crystal, case, functional, mean length of the stretching bonds [Å]
α-cristobalite SiO2(101) with 4.9 single silanols per nm², "band of the Si-O stretch of OH bonded to Si (one mode per cell) at the reacting site before the step O-HfCl(OH)2* + H2O → O-Hf(OH)3* + HCl (earlier: HfCl4 binds at O-H and loses Cl as HCl, then H2O replaces the grafted group's Cl with OH, releasing HCl (twice)), 1.6 nm² cell", PBEsol, 1.624